Simulation summary

Formula  Symmetry  System  Functional  Remark  Result  observed
(100)-oriented YNbSi surface  No. 139  3.9 Å thick film  PET-OMat-S (machine-learned potential)  -  γ_surf 1.59 J m-2  -
(010)-oriented zinc metasilicate surface  No. 30  7.2 Å thick film  optB88-vdW  -  ionisation energy 6.62 eV  -
(001)-oriented YRh4Ge2 surface  No. 136  9.6 Å thick film  HSE06 hybrid DFT  doubtful: it includes the strain energy of another functional's geometry  γ_surf 2.09 J m-2  -
(001)-oriented low-cristobalite beryllium fluoride surface  -  5.0 Å thick film  r2SCAN meta-GGA  -  computed minimum direct band gap 8.108 eV  -
(001)-oriented HfCrP surface  No. 62  14.9 Å thick film  vdW-DF-cx  doubtful: it includes the strain energy of another functional's geometry  γ_surf 2.62 J m-2  -
Ag12In6Sn  No. 148  neutral tin-on-silver antisite (10-fold site), vs. pure elements, 38 atoms/cell  MACE-MPA-0 (machine-learned potential)  -  E_f 0.21 eV  -
Pd2Au7CuSn6  No. 6  silver-for-gold substitution (site 6 of 7), substitution level 1/14  r2SCAN meta-GGA  doubtful: the reference from which the result counts may be unsound  relative change in volume per atom -1.003 %  -
delafossite silver indium oxide  No. 166  iron-for-indium substitution, x_Fe = 14.3%  PBEsol+SOC  -  net μ_spin per cell 1.076 μB; highest spin magnetic moment among all atomic sites 1.076 μB; magnitude of the largest atomic orbital magnetic moment 0.466 μB  -
ordered In0.2Ga0.8P0.8As0.2  No. 160  -  PET-OMat-S+D3(BJ) (machine-learned potential)  without LO-TO splitting  maximum zone-center phonon frequency (no LO-TO splitting) 379 cm-1  -
Ba4As2Se  No. 227  -  r2SCAN meta-GGA  -  enthalpy of formation -1.56 eV/atom  -
(001)-oriented CaPd4P2 surface  No. 136  5.5 Å thick film  r2SCAN meta-GGA  -  workfunction 3.95 eV  -
La2Mn2CGe2  C2/m  (010) surface, 4.1 Å film  PBEsol+DMFT  -  maximum long-time d-shell magnetic moment in the paramagnetic phase 2.568 μB; highest instantaneous on-site magnetic moment of the d electrons 2.987 μB  -
Pt3Pd2  No. 139  -  r2SCAN+SOC  -  DOS within ~0.2 eV of E_F 1.611 states/eV per atom  -
CsK2Br3  No. 139  -  HSE06 hybrid DFT  -  compression modulus 12 GPa  -
MnRhCoSi  F-43m  -  r2SCAN meta-GGA  -  DOS within ~0.2 eV of E_F 0.224 states/eV per atom; average band velocity magnitude at E_F 7.103 10⁵ m/s; spin polarization near E_F 95.62 %; highest spin magnetic moment among all atomic sites 3.505 μB  -
Ru5Rh  No. 187  -  DFT (PBEsol)  -  volume per atom 13.3 Å3/atom  -
2H-YCuO2  -  lithium-for-copper substitution, substitution level 1/8  HSE06 hybrid DFT  -  computed widest band gap in the vicinity of the Fermi level 3.917 eV; computed ε(lowest unoccupied) − ε(highest occupied) 3.917 eV  undoped YCuO2 (phase not stated): optical gap 3.5 eV
(110)-oriented rhodium dioxide surface  No. 205  3.4 Å thick film  r2SCAN meta-GGA  -  workfunction 5.50 eV  -
Pd3SbO8  No. 166  neutral interstitial helium atom, 24-atom host supercell  HSE06 hybrid DFT  -  DOS within ~0.4 eV of E_F 0.257 states/eV per atom  -
Sr2Pd6BSi  No. 166  barium-for-strontium substitution, substitution level 1/8  HSE06 hybrid DFT  -  DOS within ~0.4 eV of E_F 0.333 states/eV per atom  -
(010)-oriented Mg3SSe2 surface  No. 9  18.6 Å thick film  TASK  -  conduction band minimum below the vacuum level 1.65 eV  -
CdHgAsBr  No. 51  freestanding sheet, 1-layer  r2SCAN+D3(BJ)  -  ionisation energy 5.79 eV  -
Sc3Pd2  P4/mbm  -  HSE06 hybrid DFT  -  computed bandgap energy 0.00 eV  -
(11-20)-oriented BaV2F6 surface  No. 162  5.5 Å thick film  HSE06 hybrid DFT  not the ground state  conduction band minimum below the vacuum level 1.85 eV  -
Rb2NaRuF6  Fm-3m  (110) surface, 12.0 Å film  r2SCAN meta-GGA  -  highest spin magnetic moment among all atomic sites 0.713 μB  -
cadmium(II) oxide  No. 186  neutral oxygen vacancy (site 1 of 2), 32-site supercell, μ_O at the O-rich limit  HSE06 hybrid DFT  doubtful: it includes the strain energy of another functional's geometry  E_f 2.52 eV  -
V3W3Mo  No. 2  iron-for-molybdenum substitution, substitution level 1/4  r2SCAN meta-GGA  -  DOS within ~0.4 eV of E_F 0.661 states/eV per atom  -
(100)-oriented Zr4PtGa surface  No. 97  6.7 Å thick film  rev-vdW-DF2  -  workfunction 3.56 eV  -
CdI2-type calcium iodide  -  freestanding sheet, 1-layer  DFT-LDA  -  electron effective mass 0.59 m0  -
tetragonal zircon BVO  No. 141  platinum-for-vanadium substitution, substitution level 1/6  r2SCAN meta-GGA  -  net μ_spin per cell 1 μB; highest spin magnetic moment among all atomic sites 0.300 μB  -
LaIrPtGa2  No. 67  -  DFT (PBEsol)  -  lattice parameter a 6.089 Å; cell length b 6.103 Å; length of lattice vector c 10.11 Å  -
EuMg2H6  No. 123  cadmium-for-magnesium substitution, substitution level 1/8  r2SCAN meta-GGA  -  net μ_spin per cell 28 μB; highest spin magnetic moment among all atomic sites 6.774 μB  -